Simulation summary

We ran DFT-PBEsol on CuHg2GaTe4 [I-42m, no. 121] and found that its polycrystalline shear modulus in the Voigt-Reuss-Hill approximation is 18.72 GPa, its aggregate Young's modulus Y (VRH) is 49.74 GPa, its elastic constant C11 is 62.78 GPa, its elastic constant C12 is 40.28 GPa, its elastic constant C13 is 40.91 GPa and its elastic constant C33 is 65.10 GPa.

We ran hybrid DFT (HSE06) on Ta5W2 [R-3m] and found that its density of states within about 0.2 eV of the Fermi energy is 0.692 states/eV per atom.

When α-PbO2-type magnesium fluoride is calculated with rMGGAC, the calculated bandgap energy is 8.73 eV. Experiment gives MgF2 (P42/mnm) a band gap of 12.2 eV.

We ran hybrid DFT (HSE06) on SrZrSi2O7 [C2, no. 5] (biaxial ε∥ = +2%, (001) plane) and found that its calculated bandgap energy is 6.30 eV.

When PbZn2Te3 [Imm2, no. 44] is calculated with PET-OMAD-S+D3(BJ) (machine-learned potential), the cell volume per atom is 32.0 Å^3/atom.

When Mg2ZnO3 [Cmcm, no. 63] is calculated with DFT-PBEsol, the lowest ω_opt(Γ) (< 0 if imaginary) is 147.0 1/cm, the lattice thermal conductivity (κxx + κyy + κzz)/3 at 300 K is 16.79 W m-1 K-1 and the directionally averaged lattice thermal conductivity at 300 K without isotope scattering is 17.09 W m-1 K-1.

When Sr2ZnBi2 [Cmc21, no. 36] is calculated with r²SCAN0, the cell volume per atom is 33.8 Å^3/atom.

When InGaS2Se [Cmc21, no. 36] (under uniaxial strain of -2.25% in the [010] direction, other dimensions fixed) is calculated with r²SCAN+D3(BJ), the lowest ω_opt(Γ) (< 0 if imaginary) is 42.31 1/cm.

We ran DFT-PBEsol on CaPdAuP2 [I-4m2, no. 119] and found that its ρ0λ within the basal plane is 21.50 10⁻¹⁶ Ω m², its out-of-plane (c-axis) ρλ product is 15.38 10⁻¹⁶ Ω m², its νH is 0.353, its polycrystalline longitudinal elastic wave velocity vl is 4.497 km s⁻¹, its transverse elastic wave velocity in the polycrystal is 2.141 km s⁻¹ and its Debye temperature from elastic constants is 277.1 K.

When Ca2La4Co3Ni [Cm, no. 8] is calculated with MACE-MPA-0 (machine-learned potential) (remark: doubtful: it relaxed to a cell whose proportions differ from the given one's by over 8%), the bulk modulus B is 31 GPa.

When zeta′-Au5Sn is calculated with PET-OMAD-S (machine-learned potential) (remark: without LO-TO splitting), the highest phonon wavenumber at q = 0 (without LO–TO splitting) is 132 1/cm.

We ran PET-OMAD-S (machine-learned potential) on Ca4MgCdPd4 [C2/m, no. 12] and found that its cell volume per atom is 22.0 Å^3/atom.

We ran DFT-PBEsol on Ca3S2Te [P-3m1] (-1.5% biaxial strain in the (0001) plane) and found that its cell volume per atom is 24.6 Å^3/atom.

When Hf2Mo2C3 [I4/mmm, no. 139] is calculated with DFT-PBEsol, the cell volume per atom is 12.3 Å^3/atom.

We ran SevenNet-0 (machine-learned potential) on MgGeSe3 [R-3, no. 148] and found that its cell volume per atom is 23.2 Å^3/atom.

We ran DFT-PBEsol on Al4P2AsSb [R3m, no. 160] (P = 4 GPa) and found that its calculated bandgap energy is 0.00 eV.